First-principles data

rev-vdW-DF2 run on BiSbSeTe2 (P2/m), sheet, 1 layer finished: ionization energy = 5.34 eV
HSE03 run on magnesium oxide (MgO), (110) slab, slab thickness = 10.5 Å finished: ionization energy = 5.58 eV; vs lab value: MgO (Fm-3m): ionisation energy 9.1 eV (UPS)
DFT (PBEsol) run on rutile germanium dioxide (P42/mnm, no. 136), (101) slab, slab thickness = 7.3 Å finished: ionization energy = 7.32 eV
DFT (PBEsol) run on Rb3BrI2 (P4/mmm), (110) surface, 12.1 Å film finished: ionization energy = 5.09 eV
optB86b-vdW run on InAlTe2, sheet (remark: doubtful) finished: ionization energy = 5.11 eV
rev-vdW-DF2 run on ordered SnS0.25Se0.5Te0.25 (Pm, no. 6), freestanding sheet, thickness of 2 layers (remark: doubtful) finished: ionization energy = 4.63 eV
DFT (PBE) run on InGaAl2Sb4 (R3m), (11-20) surface, 4.4 Å film finished: ionization energy = 4.98 eV
HSE06@PBE run on lithium thiophosphate (Li3PS4) (I-42m, no. 121), (100) slab, slab thickness = 14.0 Å finished: ionization energy = 6.52 eV